Simulation summary

Compound	Symmetry	System	Functional	Remark	Result
Zn2TaNb3N8	R-3m	-	PBEsol+DMFT	-	highest long-lived on-site d-electron moment in the paramagnetic (PM) phase 0.017 μ_B; instantaneous d-shell moment (maximum over sites) 1.494 μ_B
Sr2CuO2Cl	R-3m	N_O defect, 1 in 8	r²SCAN	-	a-axis lattice constant 4.023 angstrom; c-axis lattice parameter 27.49 angstrom; average distance from the dopant site to its nearest neighbor 1.730 angstrom; volume change per atom 0.703 %
BaPd6Si4	P-6m2	-	r²SCAN	-	near-Fermi-level density of states (DOS, window half-width ≈ 0.4 eV) 0.384 states/eV per atom
Hf2ZrRu3Co3Al3	Imm2	-	HSE06	-	V/N 14.3 Å³/atom
NpSeO5	-	Sc substituting for Np in a sheet, 1 in 4	LDA+U	-	conduction band minimum below the vacuum level 5.97 eV
ZrNbGa	I4/mmm	-	PBEsol	-	near-Fermi-level density of states (DOS, window half-width ≈ 0.2 eV) 0.812 states/eV per atom
LaIrAl2	R3m	(11-20)-oriented surface, 4.4 Å film	vdW-DF	doubtful: it includes the strain energy of another functional's geometry	surface energy per unit area 1.24 J/m2
NiAl2Ru2	P4/m	-	r²SCAN	-	V/N 12.8 Å³/atom
La6PSb5	C2/m	(010) surface, 20.3 Å film	MACE-MPA-0 (machine-learned potential)	-	surface energy per unit area 0.86 J/m2
InGa3N2Sb2	R3m	-	PET-MAD-S 1.6 (machine-learned potential)	without LO-TO splitting	top zone-centre optical mode 607 1/cm
HfNbN2	Pbcm	V_N^0 defect (next to 4 Hf and 2 Nb), 32-atom cell, from the pure elements	MACE-MPA-0 (machine-learned potential)	-	defect formation enthalpy ΔHf 2.70 eV
Fe2Co3Ge	P-3m1	(10-10) surface, 10.3 Å film	r²SCAN	-	net magnetization 1.82 μB/atom
Sr3GeO	Pnma	(100)-oriented surface, 14.2 Å film	r²SCAN	-	surface energy per unit area 0.64 J/m2
Ru2FeAl	R-3m	Hf_Fe defect, 1 in 8	PBEsol	-	energy of substitution -1.78 eV
Sr6Mg2N	Fm-3m	Sr_i^0 defect, 36-atom cell	OFR2	-	near-Fermi-level density of states (DOS, window half-width ≈ 0.4 eV) 0.913 states/eV per atom
TaRh3	P63/mmc	(0001)-oriented surface, 4.4 Å film	PBEsol	-	work function 4.97 eV
Sb3Se4	R-3m	neutral Sb vacancy (site 1 of 2), 49-atom cell, Se-rich	rev-vdW-DF2	doubtful: it includes the strain energy of another functional's geometry	defect formation enthalpy ΔHf -1.32 eV
Hf2InN	R3m	(11-20)-oriented surface, 6.4 Å film	r²SCAN	-	near-Fermi-level density of states (DOS, window half-width ≈ 0.2 eV) 0.483 states/eV per atom
rhombohedral BaBiO3	R-3	Zr substituting for Ba, 1 in 8	r²SCAN	-	calculated maximum gap around the Fermi energy 0.720 eV; calculated energy of the lowest unoccupied state relative to the highest occupied state 0.000 eV
CoSe	-	S_Se defect in a sheet, 1 in 18	r²SCAN	-	work function 4.51 eV
NbRu5NiAl5	I-4m2	V_Al^0 defect (site 3 of 3), 24-atom cell	r²SCAN	-	near-Fermi-level density of states (DOS, window half-width ≈ 0.4 eV) 0.586 states/eV per atom
L21 Zr2TiAl	-	(110)-oriented surface, 4.8 Å film	HSE06	-	near-Fermi-level density of states (DOS, window half-width ≈ 0.2 eV) 0.785 states/eV per atom; spin polarisation of the electronic states near the Fermi level 11.57 %; maximum site-projected spin moment 1.598 μ_B
V2AlC	-	(11-20) film, about 7 Å thick (on the ordered crystal's own axes), with In for the outermost Al	PBEsol	-	work function 3.79 eV
Mo5Si3	C2/c	Hf substituting for Mo (15-fold site), 1 in 20	HSE06	-	near-Fermi-level density of states (DOS, window half-width ≈ 0.4 eV) 0.426 states/eV per atom